DFT results

Task: estimate the PBEsol result for a freestanding sheet of ZrSnS4 (-0.5% biaxial strain in its plane).
Answer: mean nearest-neighbor separation 2.542 Å, distance between the outermost atomic planes 2.946 Å, minimum first-shell coordination distance d_min of Zr 2.540 Å and largest Zr–ligand distance in the first coordination shell 2.601 Å

Task: estimate the r2SCAN result for In2Ga3AlAs6 (space group P1) (+2.4% biaxial strain in the (001) plane, other dimensions held).
Answer: mean nearest-neighbor separation 2.516 Å, minimum first-shell coordination distance d_min of Ga 2.474 Å and largest Ga–ligand distance in the first coordination shell 2.530 Å

Q: What does PBE give for Ni4GeSi3 (space group R3) (+3% biaxial strain in the (10-10) plane, other dimensions held)?
A: The mean nearest-neighbor separation is 2.409 Å, the minimum first-shell coordination distance d_min of Ge is 2.508 Å and the largest Ge–ligand distance in the first coordination shell is 2.593 Å.

Q: What does PBE give for TiSi2O6 (space group C222) (-3% biaxial strain in the (001) plane, other dimensions held)?
A: The mean nearest-neighbor separation is 1.629 Å, the minimum first-shell coordination distance d_min of Ti is 1.791 Å and the largest Ti–ligand distance in the first coordination shell is 1.791 Å.

Task: estimate the PBEsol result for GaAlPSb (space group P3m1) (+1.12% shear strain between [1-100] and [0001]).
Answer: mean nearest-neighbor separation 2.449 Å, minimum first-shell coordination distance d_min of Sb 2.585 Å and largest Sb–ligand distance in the first coordination shell 2.642 Å

Task: estimate the PBE result for Ta3NbAs3P (space group C2) (+2.4% biaxial strain in the (001) plane, other dimensions held).
Answer: mean nearest-neighbor separation 2.609 Å, minimum first-shell coordination distance d_min of As 2.623 Å and largest As–ligand distance in the first coordination shell 2.713 Å

Q: What does PBE give for PbCdS2 (space group I4/mcm) (on the lattice of PbZnS2)?
A: The mean nearest-neighbor separation is 2.697 Å and the mean Cd-site bond distance (CN = 4) is 2.563 Å.

Q: What does rev-vdW-DF2 give for PbMgSe2 (space group P3m1) (on the lattice of PbCdSe2)?
A: The mean nearest-neighbor separation is 2.739 Å and the Mg-site bond distance averaged over the first neighbor shell is 2.776 Å.

Task: estimate the PBEsol result for TaTiO4 (space group P-421m) (on the lattice of TaNbO4).
Answer: mean nearest-neighbor separation 2.003 Å and mean Ti-site bond distance (CN = 6) 2.043 Å

Task: estimate the PBE result for a freestanding sheet of ZrS2 (-1.5% uniaxial strain along a shortest lattice vector).
Answer: mean nearest-neighbor separation 2.565 Å, distance between the outermost atomic planes 2.920 Å, minimum first-shell coordination distance d_min of Zr 2.565 Å, largest Zr–ligand distance in the first coordination shell 2.578 Å and in-plane lateral strain 0.287 %

Q: What does LDA give for RbKRe4As4 (space group C2/m) (+1.5% biaxial strain in the (010) plane, other dimensions held)?
A: The mean nearest-neighbor separation is 2.671 Å, the minimum first-shell coordination distance d_min of Re is 2.479 Å and the largest Re–ligand distance in the first coordination shell is 2.851 Å.

Task: estimate the PBE+D3(BJ) result for TaW2MoS8 (space group Pmm2) (+2.4% uniaxial strain along [100], other dimensions held).
Answer: mean nearest-neighbor separation 2.415 Å, minimum first-shell coordination distance d_min of W 2.404 Å and largest W–ligand distance in the first coordination shell 2.426 Å